{"formula": "aqueous [TiO(C2H3O2)(OH)3(H2O)]²⁻", "case": "distorted octahedral, singlet, ligand bound by 1 carboxyl O; ligand, in any protonation state: acetate", "xc": "B3LYP-D4/C-PCM with no outer waters", "Ti–O(carboxyl) distance [angstrom]": 2.489, "Ti–O distance (terminal oxo) [angstrom]": 1.684, "min. bond length (Ti-OH) [angstrom]": 1.944, "largest Ti–O(hydroxido) bond distance [angstrom]": 1.971, "Ti–OH2 bond length [angstrom]": 2.322}
{"formula": "formation of [CeCl₂(H₂O)₆]²⁺ from [CeCl(H₂O)₇]³⁺ and Cl⁻ in aqueous solution with release of H₂O", "xc": "ωB97M-V/SMD//B3LYP-D4 with 12 explicit outer waters", "remark": "this method missed its lab check; the method's mean absolute error on like measurements is 1.8 log units", "log₁₀ K_bind (25 °C)": -1.6, "ΔrG° at 25 °C [kJ/mol]": 9.2}
{"formula": "h-BN", "sg": "P63/mmc", "case": "B on N's site, at the measured lattice, charge 0, atom: N with 3 B at 1.43 to 1.47 Å, 2.6 Å from the defect", "xc": "HSE06 ΔSCF on r2SCAN geometries", "remark": "such values missed their lab check", "N 1s core-level shift relative to the perfect crystal [eV]": -0.23}
{"formula": "Al(CH₃) adsorbate on the NiAl(110) slab with mixed Al–Ni termination and a pre-existing Al adlayer of 12.8 atoms/nm²", "case": "0.94 nm² surface supercell", "xc": "rev-vdW-DF2", "remark": "this method missed its lab check on clean surfaces", "formation energy w.r.t. Al(s) + CH₄(g) + H₂(g) [eV]": 0.04, "adsorption energy penalty vs. the clean surface (positive = weaker binding) [eV]": 0.35}
{"formula": "(In, Cl) co-doped anatase TiO₂ (1 In_Ti + 1 Cl_O in 8 f.u.)", "case": "clamped single-domain crystal at 0 K, lowest-energy atomic arrangement found, optimized at zero stress, space group Cm, referred to ideal anatase axes a ≤ b", "xc": "DFT-PBEsol", "remark": "the same calculation in r2SCAN+rVV10 missed its lab check; functionals give different forms of the anatase cell; a very soft mode makes the permittivity uncertain along one axis; functionals disagree on how polar it is; its symmetry isn't settled", "directionally averaged static relative permittivity εr": 23.8, "static relative permittivity along the a axis": 35.4, "b-axis static k value": 16.7, "c-axis static κ": 19.2}
{"formula": "gas-phase reaction InCl2(OAc) → InCl2 + OAc", "xc": "ωB97M(2)//PBE0-D3(BJ)", "remark": "not checked against measurements", "BDE_298 [kJ/mol]": 403.5}
{"formula": "Rh(CH₃C(CH₂)CH₃)F₅/RhAl(110) (Al/Rh-terminated)", "xc": "optB88-vdW//rev-vdW-DF2", "remark": "the same calculation in rev-vdW-DF2 missed its lab check; some starts fell apart, so it may be short-lived", "E_f (vs. Rh(s), CH₄(g), HF(g), H₂(g)) [eV]": 1.95}
{"formula": "aqueous [Co(C2H3N3)(H2O)5]³⁺", "case": "octahedral, singlet, ligand bound by 1 ring N, protonated at ring N; ligand, in any protonation state: 1,2,4-triazole", "xc": "ωB97M-V/SMD//B3LYP-D4 with 12 explicit outer waters", "net intrinsic atomic orbital charge of the outer-sphere water molecules [e]": 0.89}
{"formula": "regular Si-Si bond near the SiO₂/Si₀.₅Ge₀.₅(001) interface with Si₀.₅Ge₀.₅ strained to Si", "case": "1.6 Å into the Si0.5Ge0.5 from interface 1, total charge 0, reaction: Si-Si + H2 → Si-H + H-Si", "xc": "RPBE + transition-state theory with a kT/h prefactor", "remark": "one path at one site in one model; not checked against measurements", "log10 of the reverse-reaction rate per second with zero-point vibrational energy correction, 125 °C": -2.5, "log10 of the reverse-reaction rate per second with zero-point vibrational energy correction, 400 °C": 4.0}
{"formula": "gaseous IrMe2⁻", "case": "singlet, anion of: dimethyliridium", "xc": "ωB97X-D3(BJ)", "remark": "a ground state's spin is unsure", "Hirshfeld atomic charge of Ir [e]": -0.41, "Hirshfeld charge on each CH3 ligand [e]": -0.30}
{"formula": "gas-phase reaction PbMe4 → PbMe3 + Me", "xc": "a collision-limit estimate on CCSD(T)//PBE0-D3(BJ)", "remark": "not checked against measurements", "log₁₀ of the upper-bound high-pressure-limit rate coefficient in s⁻¹ at 200 °C": -7.7, "log₁₀ of the upper-bound high-pressure-limit rate coefficient in s⁻¹ at 300 °C": -3.1, "log₁₀ of the upper-bound high-pressure-limit rate coefficient in s⁻¹ at 400 °C": 0.2}
{"formula": "dissociation of an isolated TiF₃(NH₂) molecule into TiF₂(NH₂) and F⁻ upon capture of a free electron", "xc": "PBE0-D3(BJ)//ωB97X-D3(BJ)", "remark": "not checked against measurements", "Eth (thermochemical, 0 K) [eV]": 2.42}
{"formula": "gas-phase reaction CH3C(CH2)CCH → CH2C(CH2)CCH + H", "xc": "a collision-limit estimate on CCSD(T)//PBE0-D3(BJ) with Lindemann falloff", "remark": "not checked against measurements; the program warned about an electronic state", "log10 of the upper-bound first-order rate constant (s⁻¹) at 300 °C under 100 Pa of N₂": -18.5}
{"formula": "tetragonal germania", "case": "Pᵢ migration, path: the lowest for long-range travel, charge +3", "xc": "DFT-HSE06", "remark": "not checked against measurements", "migration barrier [eV]": 2.92, "migration volume ΔVm = ∂Em/∂P [Å^3]": -0.9, "biaxial strain sensitivity of the activation energy for migration, (001) plane, tension positive [meV/%]": 61, "minimum strain derivative of the migration barrier over orientations, uniaxial stress along [100] (tensile strain positive) [meV/%]": -36, "(∂Em/∂ε)_max over orientations, uniaxial stress along [100], tension positive [meV/%]": 70}
{"formula": "Si(111), with one OH on each top Si atom", "case": "etch step (*Si)3Si(OH) + HBr(g) → (*Si)3SiBr + H2O(g) (HBr replacing OH), 1.15 nm² cell", "xc": "r2SCAN+rVV10", "remark": "the saddle covers only a later part of the step; so low a frequency is only rough", "lower bound on the imaginary frequency of the transition state [cm-1]": 38}
{"formula": "non-crystalline silicon oxycarbide containing 9 atom % C but no H (simulation cell Si₄₂C₁₀O₆₄)", "case": "one NO molecule, solute at rest in its lowest-energy site in one amorphous cell, centred 3.04 Å from the nearest atom of the solute-free host, minimum solute–host separation r(N–O) = 2.99 Å", "xc": "r2SCAN+rVV10", "remark": "the glass is a bond-switching model; the search can miss sites where the gas takes an electron or reacts", "highest harmonic vibrational wavenumber of the guest in the rigid glass [cm-1]": 1990, "ω_harm of the guest (2nd highest mode, fixed host) [cm-1]": 160, "3rd highest guest harmonic frequency in the frozen-host approximation [cm-1]": 130, "harmonic wavenumber ν̃ of the 4th highest guest mode in a rigid glass matrix [cm-1]": 100, "harmonic wavenumber ν̃ of the 5th highest guest mode in a rigid glass matrix [cm-1]": 60, "harmonic wavenumber ν̃ of the 6th highest guest mode in a rigid glass matrix [cm-1]": 50}
{"formula": "rhodium metal (Rh)", "sg": "Fm3̄m", "case": "unsupported (110) film with a thickness of 1.35 nm, made, 10 monolayers, 300 K, transport along [11̄0]", "xc": "DFT-r2SCAN", "remark": "not checked against measurements; magnetic here, unlike the bulk, perhaps spuriously; functionals differ widely on its moments", "Sharvin conductance per unit width with EF shifted by -0.2 eV [G₀/nm]": 28.5, "Sharvin conductance per unit width with EF shifted by -0.1 eV [G₀/nm]": 27.6, "Sharvin conductance per unit width with EF shifted by +0.1 eV [G₀/nm]": 25.0, "Sharvin conductance per unit width with EF shifted by +0.2 eV [G₀/nm]": 25.2}
{"formula": "InP (F-43m) at 6.25% S occupancy of the P site (1.2×10²¹ S atoms per cm³)", "case": "neutral dopants in a periodic supercell, lattice constants fixed at the undoped r2SCAN+rVV10 values, without SOC", "xc": "DFT-r2SCAN", "remark": "not checked against measurements", "height of the Fermi level above the conduction band bottom for rigid-band doping of the pure crystal to the same free-electron density [eV]": 1.031, "N(EF) of the undoped host with rigid bands filled to the same electron concentration [per eV per cm³]": 7.6e+21}
{"formula": "α-cristobalite SiO2(101) with 2.4 OSiMe3 and 2.4 OH per nm²", "case": "O atom (in O3; bonded to O, and to C of the surface; accepting an H bond from O) of reacted O3 (turned into CH3O3 (with CH3 from the slab, on Si)), coverage 0.61 per nm²", "xc": "r2SCAN on r2SCAN+rVV10 geometries", "remark": "one of several forms of this termination; other products may be lower", "ground-state Bader charge of O [e]": -0.56}
{"formula": "ordered Hf₀.₅Zr₀.₅O₂", "sg": "Pc", "case": "substitutional Fe on the Hf site, polar orthorhombic phase, Hf and Zr in alternate (001) planes, charge 0, spin 3, about C1 symmetry, nucleus: O with 1 Fe at 2.09 Å, 1 Hf at 2.31 Å and 1 Zr at 2.32 Å, 2.09 Å from the atom with the most spin", "xc": "DFT-HSE06", "remark": "a lower, rearranged state exists", "¹⁷O isotropic hyperfine coupling constant [MHz]": -15.4, "anisotropic part b of the ¹⁷O hyperfine interaction (A∥ = a_iso + 2b) [MHz]": -19.5, "CQ(¹⁷O) [MHz]": -13.4, "ηQ": 0.17, "site spin magnetisation (Voronoi-cell integration) [electrons]": 0.900, "atomic s spin population ρs (PAW sphere) [electrons]": 0.017}
{"formula": "non-crystalline Si₃N₄ with 4.3 surface NH₂ and 4.3 surface NH per square nanometer", "case": "Mo(CO)6 adsorbed on a full inhibitor layer of pivalic acid (bound by tBuCOOH + NH2* → C5H9O2* + NH3; 3.4 per nm²), less one molecule per cell,, in-plane cell area 1.16 nm², pressure of the gas 10 Pa", "xc": "transition-state theory on r2SCAN+rVV10", "remark": "not checked against measurements; one patch of a glass that a learned potential made; the slab has a lower form; with estimated vibrations", "log10 θeq of the intact molecule at 250 °C, neglecting reactions": -7.8}
{"formula": "bare Cu(111)", "case": "butanethiol adsorbed, 0.88 nm² cell", "xc": "r2SCAN+rVV10", "molecular adsorption energy (negative if bound) [eV]": -1.14}
{"formula": "reaction NbOBr(g) + e⁻ → NbO⁺(g) + Br(g) + 2e⁻", "xc": "B2GP-PLYP-D3(BJ)//ωB97X-D3(BJ)", "remark": "not checked against measurements", "Eth (thermochemical, 0 K) [eV]": 11.04}
{"formula": "tetragonal (P42/nmc) ZrO2 with Gd on 3.12% of the cation sites, Ga on 3.12% of the cation sites and compensating vacancies on 1.56% of the O sites", "case": "stress-free, one quasi-random Zr30GdGaO63 cell", "xc": "r2SCAN+rVV10", "remark": "not checked against measurements", "tr(ε∞)/3": 5.03}